{"compound": "K3CuC4N4", "space_group": "R3c", "system": "B substituting for C (2-fold site), 1 in 8", "method": "r2SCAN+D3(BJ)", "net spin moment of the cell [μB]": 1, "largest spin moment on one atom [μB]": 0.193}